{"compound": "Ag5Ba6Ga", "space_group": "C2/m", "system": "In-on-Ag substitution (In_Ag) (site 3 of 3), substituted fraction x = 1/10", "method": "DFT-r2SCAN", "density of states within about 0.4 eV of the Fermi level [states/eV per atom]": 0.738}
{"compound": "YIrSi", "space_group": "Pnma", "system": "Hf substituting for Y, 12.5% Hf", "method": "DFT-PBEsol", "density of states within about 0.4 eV of the Fermi level [states/eV per atom]": 0.433}
{"compound": "CSi6", "space_group": "R3m", "system": "neutral native Si interstitial (Si_i), supercell size: 42 atoms", "method": "DFT-r2SCAN", "density of states within about 0.4 eV of the Fermi level [states/eV per atom]": 0.121}
{"compound": "Ni5In3Sn2", "space_group": "Cmcm", "method": "DFT-HSE06", "density of states within about 0.4 eV of the Fermi level [states/eV per atom]": 0.297}
{"compound": "Au4Ir12TaY15", "space_group": "I4mm", "method": "DFT (LDA)", "density of states within about 0.4 eV of the Fermi level [states/eV per atom]": 0.571}
{"compound": "NiPZr4", "space_group": "P4/mcc", "system": "Pt-on-Ni substitution (Pt_Ni), x_Pt = 12.5%", "method": "HSEsol", "density of states within about 0.4 eV of the Fermi level [states/eV per atom]": 0.648}
{"compound": "BaBiO6Pt", "space_group": "P312", "system": "S-on-O substitution (S_O), substituted fraction x = 1/18", "method": "DFT-HSE06", "remark": "doubtful: the cells may differ in a second way, such as a distortion that only some of them made, so their differences needn't come from the stated change", "density of states within about 0.4 eV of the Fermi level [states/eV per atom]": 0.245}
{"compound": "Ge11Sn", "space_group": "C222", "method": "DFT (LDA)", "density of states within about 0.4 eV of the Fermi level [states/eV per atom]": 0.052}
{"compound": "CGe6Si3", "space_group": "I-4m2", "system": "N-on-C substitution (N_C), substituted fraction x = 1/5", "method": "DFT-r2SCAN", "density of states within about 0.4 eV of the Fermi level [states/eV per atom]": 0.087}
{"compound": "Co4IrZr", "space_group": "F-43m", "system": "neutral Co on the Ir site (Co_Ir), supercell size: 24 atoms", "method": "vdW-DF", "density of states within about 0.4 eV of the Fermi level [states/eV per atom]": 1.339, "spin polarisation near the Fermi level [%]": -62.64, "net spin moment of the cell [μB]": 25.08, "largest spin moment on one atom [μB]": 1.657}
{"compound": "AgCuGa4", "space_group": "P4/mmm", "system": "Pb-on-Ag substitution (Pb_Ag), substituted fraction x = 1/4", "method": "TM", "density of states within about 0.4 eV of the Fermi level [states/eV per atom]": 0.305}
{"compound": "AuGa3Pd4Sr2", "space_group": "P-4m2", "system": "neutral vacant Pd site (Va_Pd) (site 1 of 3), supercell size: 30 atoms", "method": "EV93", "density of states within about 0.4 eV of the Fermi level [states/eV per atom]": 0.454}
{"compound": "Pt3S2Se2Te2", "space_group": "Cm", "system": "neutral vacant Se site (Va_Se) (site 2 of 2), supercell size: 36 atoms", "method": "r2SCAN+D3(BJ)", "density of states within about 0.4 eV of the Fermi level [states/eV per atom]": 0.282}
{"compound": "AuGa7La2", "space_group": "P-4m2", "system": "neutral vacant Ga site (Va_Ga) (site 1 of 5), supercell size: 30 atoms", "method": "DFT-r2SCAN", "density of states within about 0.4 eV of the Fermi level [states/eV per atom]": 0.319}
{"compound": "Li2BaMg2Si2", "space_group": "R-3m", "method": "DFT-PBEsol", "density of states within about 0.4 eV of the Fermi level [states/eV per atom]": 0.188}
{"compound": "As4AuBa2Cu3", "space_group": "P-4m2", "method": "r2SCAN+SOC", "density of states within about 0.4 eV of the Fermi level [states/eV per atom]": 0.368}
{"compound": "1T-VTe2", "space_group": "P-3m1", "method": "rVV10", "density of states within about 0.4 eV of the Fermi level [states/eV per atom]": 0.876, "spin polarisation near the Fermi level [%]": 61.90, "largest spin moment on one atom [μB]": 1.353}
{"compound": "Sr2Pt4Zn3Ga", "space_group": "C222", "method": "MS-B86bl", "density of states within about 0.4 eV of the Fermi level [states/eV per atom]": 0.332}
{"compound": "GaSiTi6", "space_group": "P-6m2", "system": "Ge-on-Si substitution (Ge_Si), substituted fraction x = 1/6", "method": "GAM", "density of states within about 0.4 eV of the Fermi level [states/eV per atom]": 0.990}
{"compound": "La3LuNi4Sn2", "space_group": "Amm2", "method": "DFT-r2SCAN", "density of states within about 0.4 eV of the Fermi level [states/eV per atom]": 0.656, "energy of mixing from La2Ni2Sn and Lu2Ni2Sn in the P4/mbm structure [meV/atom]": 13.68}
{"compound": "CaCu2O3", "space_group": "Pmmn", "system": "Bi-on-Cu substitution (Bi_Cu), substituted fraction x = 1/16", "method": "r2SCAN+D3(BJ)-ATM", "density of states within about 0.4 eV of the Fermi level [states/eV per atom]": 0.293}
{"compound": "SSe5Sn2Ta", "space_group": "Cm", "system": "neutral vacant Se site (Va_Se) (site 3 of 5), supercell size: 27 atoms", "method": "rev-vdW-DF2", "density of states within about 0.4 eV of the Fermi level [states/eV per atom]": 0.315}
{"compound": "AgAl4Pd3Y2", "space_group": "P-4m2", "method": "DFT-PBEsol", "remark": "doubtful: it relaxed to a cell whose proportions differ from the given one's by over 8%", "density of states within about 0.4 eV of the Fermi level [states/eV per atom]": 0.603}
{"compound": "Ba2Ga3Sn", "space_group": "Pmm2", "method": "DFT-HSE06", "density of states within about 0.4 eV of the Fermi level [states/eV per atom]": 0.362}